DFT (PBEsol) run on (110)-oriented silicon with hydrogen surface termination outside the reaction site, band of the Ge-P stretch of PH2 bonded to Ge (one mode per cell) at the reacting site after the step PH3(g) → PH2* + H* (at two bonded surface atoms (bare Ge and bare Ge)), computational cell 1.3 nm² in area (remark: the product may have lower forms) finished: harmonic frequency = 334 cm^-1
RPBE at r²SCAN's lattice run on monoclinic ZrO2 (P21/c), Si on Zr's site next to interstitial F, charge -1, C1 symmetry, local vibrational mode: the 3rd highest of 4 (remark: its lab check passed, but had no case like this) finished: harmonic vibrational frequency = 941 cm^-1
r²SCAN+rVV10 run on adsorbate-free Al(111), band of the umbrella of CH3 bonded to Si (3 modes per cell) at the reacting site before the step SiMe3* → SiMe2* + Me* (earlier: SiMe3(NMe2) dissociates at its bond to NMe2), computational cell 1.1 nm² in area (remark: such values missed their lab check in r2SCAN+rVV10) finished: intensity-weighted centroid of the harmonic frequencies = 1250 cm^-1, harmonic band position after H → D exchange = 981 cm^-1
DFT (PBEsol) run on (0001)-oriented SiC (4H polytype) with one OH bonded to each uppermost silicon atom, band of the O-H stretch of weakly hydrogen-bonded OH bonded to Mo and Si (2 modes per cell) at the reacting site after the step O-H* + MoO2Cl2 → O-MoO2Cl* + HCl, computational cell 1.0 nm² in area (remark: an idealized termination; the product may have lower forms) finished: intensity-weighted centroid of the harmonic frequencies = 3375 cm^-1
DFT (PBEsol) run on a-SiO2 surface at a coverage of 4.1 OH/nm², band of the twist of CH2 bonded to C and N (the lower in wavenumber of 2 such; one mode per cell) at the reacting site after the step O-H* + SiMe3(NEt2) → O-SiMe2(NEt2)* + CH4, computational cell 1.5 nm² in area (remark: such values missed their lab check in r2SCAN+rVV10; one small patch, and a learned potential made the glass; the product may have lower forms) finished: harmonic frequency = 1271 cm^-1
DFT (PBEsol) run on hydroxylated (-111)-oriented monoclinic HfO2 surface with 2.3 × 10¹⁴ terminal and 2.3 × 10¹⁴ bridging OH per cm², band of the antisymmetric Hf-O stretch of O bonded to two Hf (one mode per cell) at the reacting site after the step O-H* + Hf(OMe)4 → O-Hf(OMe)3* + MeOH, computational cell 1.3 nm² in area (remark: such values missed their lab check in r2SCAN+rVV10; the product may have lower forms) finished: harmonic frequency = 690 cm^-1
r²SCAN+rVV10 run on (0001)-oriented β-Si3N4 with 6.0 OH and 6.0 NH surface species per nm², loss peak (mostly the bend of NH bonded to two Si) in the infrared difference spectrum (after less before, reacting groups only, field normal to the surface, 20 cm-1 line width) of the step O-H* + SiMe3(NMe2) → O-SiMe3* + HNMe2, computational cell 1.5 nm² in area (remark: such values missed their lab check in r2SCAN+rVV10; the product may have lower forms) finished: harmonic frequency = 1199 cm^-1
DFT (PBEsol) run on bare Mo(110), band of the Si-H stretch of SiH bonded to four Mo (one mode per cell) at the reacting site after the step SiH2Cl* → SiH2* + Cl* (earlier: SiH2Cl2 dissociates at its bond to Cl), 1.1 nm² cell (remark: such values missed their lab check in r2SCAN+rVV10; the product may have lower forms) finished: harmonic frequency = 2113 cm^-1
DFT (PBEsol) run on a-InGaZnO4 surface at a coverage of 6.9 OH/nm², band of the umbrella of CH3 bonded to C (mixed with the wag of CH2 bonded to C and O; 3 modes per cell) at the reacting site after the step O-H* + Si(OEt)4 → O-Si(OEt)3* + EtOH, computational cell 1.2 nm² in area (remark: such values missed their lab check in r2SCAN+rVV10; one small patch, and a learned potential made the glass; the product may have lower forms) finished: intensity-weighted centroid of the harmonic frequencies = 1337 cm^-1
r2SCAN meta-GGA run on rutile O2Sn (P42/mnm), nitrogen–indium defect pair (N(O)–In(Sn)), charge +3, C1 symmetry, local vibrational mode: the highest of 2 found about its light atoms (remark: its lab check passed, but had no case like this) finished: harmonic vibrational frequency = 1080 cm^-1, harmonic wavenumber after ¹⁴N → ¹⁵N isotopic substitution at the defect N atom = 1061 cm^-1, harmonic wavenumber after ¹⁶O → ¹⁸O isotopic substitution of one oxygen atom 1.35 Å from the defect's nitrogen = 1060 cm^-1
PBEsol at r²SCAN's lattice run on wurtzite GaN (P63mc), nitrogen–aluminum defect pair (N(i)–Al(Ga)), charge +1, Cs symmetry, local vibrational mode: the 3rd highest of 6 (remark: may lie within the host's longitudinal optical band) finished: harmonic vibrational frequency = 735 cm^-1
r²SCAN+rVV10 run on Ge(100)-p(2×2) (clean, buckled dimers), band of the rock of CH3 bonded to Si (the highest in wavenumber of 3 such; 3 modes per cell) at the reacting site after the step SiMe3(NMe2) → SiMe3* + NMe2*, computational cell 1.3 nm² in area (remark: the product may have lower forms) finished: intensity-weighted centroid of the harmonic frequencies = 848 cm^-1, harmonic band position after H → D exchange = 705 cm^-1